Simulation summary

Crystal & Symmetry & System & Functional & Remark & Result \\
\hline
unsupported monolayer h-BN & - & one impact of a neutral 50 eV Ar atom, incident along the normal, aimed at a point 0.1 Å from the highest B atom, on a line that passes 0.10 Å from B at the top and 1.38 Å from N at the top, slab at 0 K & r2SCAN meta-GGA & not checked against measurements; one trajectory, not a mean & ΔE from the pre-impact slab and free projectile to the relaxed slab and everything that left it, at rest 16.30 eV \\
amorphous gallium zinc oxide with an atomic Ga:Zn ratio of 1:2 & - & O atom (bonded to 1 Ga and 3 Zn; 2.75 Å from the defect) at an O vacancy (charge +2; the missing O was bonded to 4 Zn; nearest metals Zn at 2.4 Å, Zn at 2.5 Å, Zn at 2.7 Å, Zn at 2.8 Å and Zn at 3.2 Å) & r2SCAN meta-GGA & not checked against measurements; a learned potential made the glass; without the cell's charged background, about 0.2 eV higher per unit of positive charge; with the core hole its sign may differ & initial-state O 1s core-level binding energy shift relative to the O average in the defect-free film 0.77 eV; change in the atom's initial-state O 1s binding energy on introducing the defect 0.33 eV \\
TaN & Fm$\bar{3}$m & unsupported (100) film with a thickness of 0.22 nm, made, conduction along [011] at 300 K, thickness of 1 atomic plane & r2SCAN meta-GGA & not checked against measurements; magnetic here, unlike the bulk, perhaps spuriously & Sharvin conductance per unit width with E$_{F}$ shifted by -0.2 eV 3.85 G₀/nm; Sharvin conductance per unit width with E$_{F}$ shifted by -0.1 eV 4.25 G₀/nm; Sharvin conductance per unit width with E$_{F}$ shifted by +0.1 eV 4.89 G₀/nm; Sharvin conductance per unit width with E$_{F}$ shifted by +0.2 eV 5.18 G₀/nm \\
bare Cu(100) surface & - & ordered monolayer of the alcohol C10H5F17O (R-OH → RO* + ½ H2, R = 1H,1H,2H,2H-perfluorodecyl) & optB88-vdW on rev-vdW-DF2 geometries & not checked against measurements; a small difference, which magnifies errors & reaction energy per additional molecule as coverage goes from 2.25 to 2.63 nm⁻² (negative if favourable) -1.7 eV; reaction energy per additional molecule as coverage goes from 2.63 to 3.16 nm⁻² (negative if favourable) -1.5 eV \\
reaction Hf(cyclo[CCHCHCHCH])Cl3* → HfCl3* + cyclo[CCHCHCHCH]* on Hf/N-terminated HfN(100) & - & - & r²SCAN+rVV10//rev-vdW-DF2 & this method puts whole depositions too far uphill & ΔE$_{r}$ (each adsorbed species calculated separately) 1.35 eV \\
reaction Al(EtCp)(CH3)* → Al(CH3)* + (EtCp)* on Al/Ru-terminated RuAl(110) & - & - & harmonic transition-state theory on rev-vdW-DF2 & this method missed its lab check on barriers & lg(k$_{rev}$/s⁻¹) at 300 °C, site-normalised, unit coverages 8.2 \\
monoclinic HfO$_{2}$ & - & Al at the Hf position next to W at the Hf position (AlHf–WHf), charge -2, spin 3/2, about C1 symmetry, nucleus: Hf with 7 O at 1.99 to 2.29 Å, 3.83 Å from the atom with the most spin & PBEsol on HSE06 geometries & - & atomic spin population (Voronoi partitioning) 0.043 electrons \\
reaction ScCp3(g) + 3/2 [AlCl3]2(g) + 6 H2(g) → Al3Sc(s) + 3 CpH(g) + 9 HCl(g) & - & - & r²SCAN+rVV10//rev-vdW-DF2 & this method missed its lab check, putting depositions too far uphill & reaction energy (electronic) 13.19 eV; thermodynamic driving force as ΔG of reaction at 200 °C, each gas at 1 bar 10.48 eV; thermodynamic driving force as ΔG of reaction at 300 °C, each gas at 1 bar 9.90 eV; thermodynamic driving force as ΔG of reaction at 400 °C, each gas at 1 bar 9.33 eV \\